Calculated properties

## Cs2CeCl6 in P-3m1
r2SCAN+rVV10 results
Cs 5p orbital occupancy per atom: 6.0
occupied Cs 5p band center relative to the valence band maximum: -5.70 eV
Ce 5d orbital occupancy per atom: 2.0
Ce 4f orbital occupancy per atom: 1.0
occupied Ce 4f band center relative to the valence band maximum: -0.65 eV
Cl 3p orbital occupancy per atom: 5.5

## Sr3YSn12 in P4/mmm
r²SCAN results
CIE L*: 92
color coordinate a*: -1
CIELAB b* (+ yellow, − blue): 4
chroma in the CIE L*a*b* colour space: 4

## RbBeCl3 in Cmc21
r2SCAN+rVV10 results
⟨q_Bader⟩(Rb): 0.88 e
⟨q_Bader⟩(Be): 1.72 e
⟨q_Bader⟩(Cl): -0.87 e

## Na2SrCeCl8 in P2/m
r2SCAN+rVV10 results
calculated electronic band gap: 0.77 eV

## YBi2Cu2O4Se2 in I4/mmm
r²SCAN results
real relative permittivity (n² − k²) at 633 nm: 7.5
imaginary part of the dielectric constant at a wavelength of 633 nm: 1.8

## Na4ThW4O16 in I41/a
r²SCAN results
E_hull: 0.0 meV atom⁻¹
energy of cohesion: 6.08 eV atom⁻¹
volumetric mass density: 5.62 g/cm^3
SOC-corrected formation energy: -2.567 eV atom⁻¹

## Y3Ag2Al9 in Immm
r²SCAN results
plasma frequency ωp: 3.04 eV
RMS Fermi velocity: 4.96 ×10⁵ m/s
resistivity–mean free path product (ρλ): 28.5 ×10⁻¹⁶ Ω m²
ħω_p,min: 2.43 eV
highest plasma frequency ωp in any direction: 3.53 eV
product of bulk resistivity and mean free path (ρ0λ) along the optimal axis: 21.4 ×10⁻¹⁶ Ω m²

## RbTh2Se6 in Immm
r2SCAN+rVV10 results
elastic tensor component C11: 101 GPa
elastic tensor component C12: 24.6 GPa
elastic tensor component C13: 26.5 GPa
elastic tensor component C22: 128 GPa
elastic tensor component C23: 22.3 GPa
elastic tensor component C33: 49.0 GPa

## Cs2K2SI2 in I4/mmm
r2SCAN+rVV10 results
electron effective mass in the ab plane: 0.38 m0
electron effective mass along the c axis: 0.46 m0

## ScPd7Si2 in I4/mmm
r²SCAN results
remark: metallic, and in good metals electrons carry most of the heat
bulk-to-shear modulus ratio: 2.96
speed of longitudinal sound waves: 5.20 km/s
vt: 2.51 km/s
average elastic wave velocity vm: 2.82 km/s
θ_Debye: 338 K
amorphous limit of the lattice thermal conductivity: 0.92 W m-1 K-1

## Mg3Cu2 in R-3
r²SCAN results
ρλ along the worst axis: 14.1 ×10⁻¹⁶ Ω m²

## Rb3NiO2 in P41212
r²SCAN results
Vzz(Ni): -16.4 ×10²¹ V/m²
asymmetry parameter of the electric field gradient at Ni: 0.98
magnitude of e²qQ/h at the Ni site: 64.2 MHz
highest pure quadrupole resonance frequency of nickel: 36.8 MHz
Vzz(O): -4.19 ×10²¹ V/m²
asymmetry parameter of the electric field gradient at O: 0.24

## FrMgNiF6 in Imma
r2SCAN+U shifted to the HSE06 gap results
index of refraction for a-polarized light (589 nm): 1.64
refractive index along the b axis at 589 nm: 1.55
index of refraction for c-polarized light (589 nm): 1.63

## Cs2Sn2O3 in Pnma
r2SCAN+rVV10 results
calculated min. direct gap: 2.89 eV
calculated band gap including spin-orbit coupling: 2.84 eV

## C12H18N4O in P-1
HSE06 results
calculated min. direct gap: 5.83 eV
calculated band gap including spin-orbit coupling: 5.78 eV

## AgZnPS4 in I-4
r2SCAN shifted to the HSE06 gap results
refractive index in the long-wavelength limit: 2.31
high-frequency dielectric constant: 5.33
589 nm refractive index: 2.41
long-wavelength birefringence: 0.054
refractive-index anisotropy at 589 nm: 0.050
Abbe number Vd: 18

## strontium lithium nitridoaluminate in P-1
r²SCAN results
Al 3p orbital occupancy per atom: 0.9
occupied Al 3p band center relative to the valence band maximum: -3.13 eV
N 2p orbital occupancy per atom: 4.7
occupied N 2p band center relative to the valence band maximum: -2.20 eV

## Ni3PdO in Pm-3m
r²SCAN results
atomic volume: 11.1 Å3/atom

## SrCa7Mn8O21 in P1
r2SCAN+U results
plasma frequency ωp: 1.56 eV
RMS Fermi velocity: 3.32 ×10⁵ m/s
resistivity–mean free path product (ρλ): 72.8 ×10⁻¹⁶ Ω m²
ħω_p,min: 0.94 eV
highest plasma frequency ωp in any direction: 2.30 eV
product of bulk resistivity and mean free path (ρ0λ) along the optimal axis: 36.3 ×10⁻¹⁶ Ω m²

## Ca3ScHf2P6 in C2/m
r²SCAN results
density of states at the Fermi level with spin-orbit coupling: 0.21 per eV per atom
atomisation energy per atom including spin-orbit effects: 4.98 eV atom⁻¹

## Pd4Ag2Au3 in C2/m
r²SCAN results
plasma frequency ωp: 5.62 eV
RMS Fermi velocity: 6.95 ×10⁵ m/s
resistivity–mean free path product (ρλ): 12.1 ×10⁻¹⁶ Ω m²
ħω_p,min: 5.30 eV
highest plasma frequency ωp in any direction: 5.89 eV
product of bulk resistivity and mean free path (ρ0λ) along the optimal axis: 11.1 ×10⁻¹⁶ Ω m²

## NaPtIO6 in P-31c
HSE06 results
calculated electronic band gap: 3.87 eV

## MoFe4Rh in F-43m
r²SCAN results
Mo 4d orbital occupancy per atom: 5.3
band center ε_4d − EF of occupied Mo states: -2.72 eV
Fe 3d orbital occupancy per atom: 6.7
band center ε_3d − EF of occupied Fe states: -2.61 eV
Rh 4d orbital occupancy per atom: 8.3
band center ε_4d − EF of occupied Rh states: -2.67 eV

## La3Ag2In7 in R-3m
r²SCAN results
reflectivity (450 nm): 59 %
reflectivity (550 nm): 60 %
reflectivity (633 nm): 61 %
reflectivity (650 nm): 61 %